formula  space group  theory  result
strontium iron zirconium oxide (Sr$_{2}$FeZrO$_{6}$)  P4/mmm  r²SCAN+U  magnetic moment at the Fe site 3.43 μB
calcium neptunium technetium oxide (CaNpTcO$_{6}$)  P-31c  DFT-r2SCAN  magnetic moment at the Np site 1.29 μB; magnetic moment at the Tc site 1.55 μB
intermetallic NiPd$_{14}$Au  Amm2  DFT-r2SCAN  magnetic moment at the Ni site 1.28 μB; magnetic moment at the Au site 0.06 μB
lanthanum magnesium indium germanide (LaMg$_{2}$InGe)  I4mm  DFT-r2SCAN  magnetic moment at the La site 0.12 μB
plutonium ruthenium antimonide (PuRuSb)  P-62m  DFT-r2SCAN  magnetic moment at the Sb site -0.05 μB
LaYSn  I4/mmm  DFT-r2SCAN  magnetic moment at the La site 0.26 μB; magnetic moment at the Y site 0.23 μB; magnetic moment at the Sn site -0.06 μB
magnesium americium vanadium oxide (MgAm$_{2}$VO$_{6}$)  C2/m  r²SCAN+U  magnetic moment at the Am site 5.48 μB; magnetic moment at the V site 0.81 μB
Ba$_{2}$Bi$_{2}$CuMgF$_{14}$  C2/c  r²SCAN+U  magnetic moment at the Cu site 0.80 μB
Y2MgFe2  P4/mbm  DFT-r2SCAN  magnetic moment at the Y site -0.27 μB; magnetic moment at the Mg site -0.09 μB; magnetic moment at the Fe site 2.63 μB
Ge$_{2}$VO$_{6}$  C2/c  r²SCAN+U  magnetic moment at the V site 0.80 μB
rubidium protactinium oxide (Rb$_{6}$PaO$_{6}$)  R-3  DFT-r2SCAN  magnetic moment at the Pa site 0.06 μB; magnetic moment at the O site 0.15 μB
sodium actinium oxide (Na$_{4}$AcO$_{4}$)  C2/m  DFT-r2SCAN  magnetic moment at the Ac site 0.07 μB
intermetallic Y$_{2}$Sc  I4/mmm  DFT-r2SCAN  magnetic moment at the Y site -0.12 μB; magnetic moment at the Sc site 0.75 μB
intermetallic VMnAl$_{2}$  F-43m  DFT-r2SCAN  magnetic moment at the V site -2.04 μB; magnetic moment at the Mn site 2.84 μB
cobalt sulfide (Co$_{3}$S$_{8}$)  R-3  DFT-r2SCAN  magnetic moment at the Co site 0.46 μB
indium ruthenium fluoride (InRuF$_{6}$)  R-3  DFT-r2SCAN  magnetic moment at the Ru site 0.66 μB
intermetallic CrIrBe$_{4}$  F-43m  DFT-r2SCAN  magnetic moment at the Cr site 2.75 μB; magnetic moment at the Ir site 0.18 μB
Cs2LaUSe4  P2/m  r²SCAN+rVV10  magnetic moment at the U site 2.69 μB
FrN4  P6/mmm  r²SCAN+rVV10  magnetic moment at the N site 0.07 μB
CsNaMnS3  Cmcm  r²SCAN+rVV10  magnetic moment at the Mn site 2.89 μB
actinium cobalt plutonium oxide (Ac$_{2}$CoPuO$_{8}$)  P-1  r²SCAN+U  magnetic moment at the Co site 1.73 μB; magnetic moment at the Pu site 1.02 μB
Al$_{9}$CrO$_{12}$(BO$_{3}$)$_{2}$  P1  r²SCAN+U  magnetic moment at the Cr site 2.40 μB
EuZr$_{4}$(PO$_{4}$)$_{6}$  R-3  DFT-r2SCAN  magnetic moment at the Eu site 6.81 μB
potassium silver neptunium bromide (KAgNpBr$_{6}$)  P-31c  r²SCAN+rVV10  magnetic moment at the Np site 2.98 μB